{"formula": "CaZnO₂(101) slab", "sg": "Pnma", "case": "Zn termination above O, from the bulk band edges", "xc": "DFT-r2SCAN", "ionization potential [eV]": 4.6}
{"formula": "Cr₃PdN", "sg": "P4̄m2", "case": "isolated Mg impurity", "xc": "DFT-r2SCAN", "remark": "it replaces Cr; with a chemical potential of 0.0 eV for the replaced atom", "heat of solution from its element [eV]": -0.31}
{"formula": "TeSe₅", "sg": "C2", "case": "Te vacancy", "xc": "r2SCAN+rVV10 with HSE06 band edges", "remark": "further charges may be stable; From another starting structure this defect rearranged the whole cell, so a lower form exists, its energies are upper limits, and its levels may be wrong", "transition level above valence band (+2/+1) [eV]": 0.00, "transition level below conduction band (+2/+1) [eV]": 1.38, "transition level above valence band (+1/-1) [eV]": 0.26, "transition level below conduction band (+1/-1) [eV]": 1.12, "transition level above valence band (-1/-2) [eV]": 0.67, "transition level below conduction band (-1/-2) [eV]": 0.71}
{"formula": "YGa6", "sg": "P4/nbm", "case": "(201) surface, ending in half a plane of Ga over half a plane of Ga and Ga", "xc": "DFT-r2SCAN", "tensile surface stress averaged over directions [N/m]": 0.9}
{"formula": "monoclinic HfO2", "sg": "P21/c", "case": "Ca on Hf's site next to S on O's site", "xc": "DFT-r2SCAN", "remark": "the host may rearrange around Ca_Hf–S_O(+6); Ca_Hf–S_O(+6) may not be converged", "metastable transition level above valence band (+6/+5) [eV]": -0.23}
{"formula": "AgZnGaS₃", "sg": "Cm", "case": "Ag vacancy", "xc": "DD-RSH-CAM", "remark": "further charges may be stable", "transition level above valence band (+1/-1) [eV]": 0.45, "transition level below conduction band (+1/-1) [eV]": 2.01}
{"formula": "CaHfTi2O7", "sg": "P-1", "case": "Ti vacancy, site 2i at 0.08 0.48 0.25", "xc": "r2SCAN with HSE06 band edges", "transition level above valence band (+4/+3) [eV]": 0.57, "transition level below conduction band (+4/+3) [eV]": 4.06, "transition level above valence band (+1/0) [eV]": 1.46, "transition level below conduction band (+1/0) [eV]": 3.17, "transition level above valence band (0/-3) [eV]": 1.76, "transition level below conduction band (0/-3) [eV]": 2.87}
{"formula": "CaCu₂O₄", "sg": "I4₁/a", "case": "neutral O vacancy, O-rich", "xc": "DFT-r2SCAN", "unrelaxed formation energy [eV]": 2.72}
{"formula": "LaAuO3", "sg": "Pbcm", "case": "(100) surface, ending in LaO2 over O", "xc": "DFT-r2SCAN", "filled surface states above valence top [eV]": 0.29, "empty surface states below conduction bottom [eV]": 0.21, "tensile surface stress averaged over directions [N/m]": 0.0}
{"formula": "PtO₂N₂", "sg": "R3̄m", "case": "F incorporated on the O sublattice", "xc": "DFT-HSE06", "remark": "further charges may be stable", "transition level above valence band (+1/0) [eV]": 1.35, "transition level below conduction band (+1/0) [eV]": 2.00, "transition level above valence band (0/-1) [eV]": 2.85, "transition level below conduction band (0/-1) [eV]": 0.50}
{"formula": "RbSbS2", "sg": "P-1", "case": "neutral Sb vacancy, site 2i at 0.31 0.42 0.85, Sb-rich", "xc": "r2SCAN+rVV10", "unrelaxed formation energy [eV]": 4.70, "change of net moment [μB]": 1}
{"formula": "monoclinic ZrO₂", "sg": "P2₁/c", "case": "vacancy–Ca defect pair (V_{O}–Ca_{Zr})", "xc": "DFT-HSE06", "net spin moment (charge 0) [μB]": 0, "net spin moment (charge -1) [μB]": 1, "net spin moment (charge -2) [μB]": 0}
{"formula": "Zr₆RhTe₂", "sg": "P6̄2m", "case": "isolated Sn impurity", "xc": "DFT-r2SCAN", "remark": "it replaces Te; with a chemical potential of -2.42 eV for the replaced atom", "heat of solution from its element [eV]": -1.95}
{"formula": "AsSF", "sg": "P21/m", "case": "F vacancy, in the growth that favours it most", "xc": "r2SCAN+rVV10 with HSE06 band edges", "remark": "further charges may be stable", "formation energy with Fermi level at valence band top (charge +1) [eV]": -0.38, "formation energy with Fermi level at valence band top (charge 0) [eV]": 0.85, "formation energy with Fermi level at valence band top (charge -1) [eV]": 3.15}
{"formula": "BaMo₄O₈(PO₄)₂", "sg": "I4̄2m", "case": "K incorporated on the Ba sublattice", "xc": "r2SCAN with HSE06 band edges", "remark": "further charges may be stable", "zero phonon line (electron capture at charge 0) [eV]": 1.73, "relaxation energy (electron capture at charge 0) [eV]": 0.94, "mean phonon energy (electron capture at charge 0) [meV]": 75, "lower bound on the Huang Rhys factor (electron capture at charge 0)": 12.5, "classical barrier to nonradiative capture (electron capture at charge 0) [eV]": 0.17, "emission peak if radiative (electron capture at charge 0) [eV]": 0.79}
{"formula": "Co3In2O8", "sg": "C2/m", "case": "(100) surface, ending in In over 4 O", "xc": "DFT-r2SCAN", "outer atoms move out from slab middle (In) [Å]": -0.84}
{"formula": "ScOsGe(112̄1) slab", "sg": "P6̄2m", "case": "OsGe termination above Sc and, on the other side, 2 Ge termination above 2 Sc", "xc": "DFT-r2SCAN", "mean surface energy [J/m²]": 1.90, "mean tensile surface stress averaged over directions [N/m]": 1.7}
{"formula": "Ba₂NiO₄(001) slab", "sg": "I4/mmm", "case": "BaO termination above NiO₂", "xc": "DFT-r2SCAN", "moment within spheres of topmost atoms (Ni) [μB]": 0.68}
{"formula": "Mg6TiO8", "sg": "Fm-3m", "case": "Mg vacancy", "xc": "r2SCAN with HSE06 band edges", "zero phonon line (electron capture at charge -1) [eV]": 3.62, "relaxation energy (electron capture at charge -1) [eV]": 1.43, "mean phonon energy (electron capture at charge -1) [meV]": 65, "lower bound on the Huang Rhys factor (electron capture at charge -1)": 21.8, "classical barrier to nonradiative capture (electron capture at charge -1) [eV]": 0.84, "emission peak if radiative (electron capture at charge -1) [eV]": 2.19}
{"formula": "Rb₃SmP₂S₈(102̄) slab", "sg": "P2₁", "case": "S termination above 2 S, from the bulk band edges", "xc": "DFT-HSE06", "remark": "4f levels left out", "electron affinity [eV]": 2.4}
{"formula": "MgZn7Se8", "sg": "F-43m", "case": "interstitial Se", "xc": "r2SCAN with HSE06 band edges", "transition level above valence band (+2/+1) [eV]": 0.27, "transition level below conduction band (+2/+1) [eV]": 2.22, "transition level above valence band (+1/0) [eV]": 0.35, "transition level below conduction band (+1/0) [eV]": 2.14}
{"formula": "EuSi₆(110) slab", "sg": "Cmcm", "case": "2 Si termination above Eu", "xc": "DFT-r2SCAN", "outer atoms move out from slab middle (Si) [Å]": -0.49}
{"formula": "Ho₀.₇₅Ta₀.₂₅B₂", "sg": "P6/mmm", "case": "statistically disordered mixed crystal", "xc": "DFT-r2SCAN", "formation energy [eV/atom]": -0.7}
{"formula": "Ca₂GeSiN₄", "sg": "I4̄", "case": "Si-on-Ge antisite, in equilibrium with the phases into which the crystal would decompose", "xc": "r2SCAN with HSE06 band edges", "remark": "further charges may be stable", "formation energy with Fermi level at valence band top (charge 0) [eV]": -0.04}